Simulation summary

crystal; symmetry; system; method; remark; result
ordered YSc2Al1.5In0.5N5; C2/m; -; DFT (LDA); -; reciprocal of the direction-averaged inverse hole effective mass 0.506 mₑ
cadmium orthostannate; C2/m; -; DFT-PBEsol; -; "reciprocal of the direction-averaged inverse hole effective mass 1.347 mₑ; Hill shear modulus 31.84 GPa; Young's modulus E in the Hill approximation 84.51 GPa; Poisson's ratio (Voigt–Reuss–Hill average) 0.327; longitudinal wave velocity of the polycrystalline aggregate 4.141 km s⁻¹"
Hf3S5Te; P31m; two-dimensional crystal, 1 ML; rVV10; -; reciprocal of the direction-averaged inverse hole effective mass 0.266 mₑ
In2Ga4Te5Se; Cm; -; r2SCAN+D3(BJ)+SOC; -; reciprocal of the direction-averaged inverse hole effective mass 0.349 mₑ
Tl2HSBr; P21/m; -; DFT-PBEsol; -; "reciprocal of the direction-averaged inverse hole effective mass 0.438 mₑ; Hill shear modulus 5.80 GPa; Young's modulus E in the Hill approximation 15.73 GPa; Poisson's ratio (Voigt–Reuss–Hill average) 0.357; longitudinal wave velocity of the polycrystalline aggregate 1.951 km s⁻¹"
SrLa2SnO6; P21/c; -; DFT-PBEsol; doubtful; reciprocal of the direction-averaged inverse hole effective mass 1.756 mₑ
germanium carbide; P42/mnm; -; HSE12; -; reciprocal of the direction-averaged inverse hole effective mass 0.563 mₑ
CrSeI; P21/m; two-dimensional crystal, 2-layer; TM; doubtful; reciprocal of the direction-averaged inverse hole effective mass 2.140 mₑ
Na2CdSiSeS3; Cm; -; HSEsol; -; "reciprocal of the direction-averaged inverse hole effective mass 0.890 mₑ; mixing energy relative to Na2CdSiSe4 and Na2CdSiS4 in the I-42m structure 2.516 meV atom⁻¹"
calcium molybdate; P2/c; -; DFT-PBEsol; doubtful; reciprocal of the direction-averaged inverse hole effective mass 1.938 mₑ
GeC7; Cm; -; DFT-r2SCAN; -; "reciprocal of the direction-averaged inverse hole effective mass 0.518 mₑ; alloy formation energy referenced to the P63/mmc phases of germanium and carbon 659.9 meV atom⁻¹"
Ag2CdSiS3Te; Cm; -; optB88-vdW; doubtful; reciprocal of the direction-averaged inverse hole effective mass 0.813 mₑ